Calculated properties

According to r²SCAN+rVV10, Br1 Cl7 Ga2 O2 Ta2 (P1) (remark: doubtful: it includes the strain energy of another functional's geometry) has a ΔH_mix relative to TaGaOCl4 (C2) and TaGaOBr4 (C2) of 0.664 meV atom⁻¹.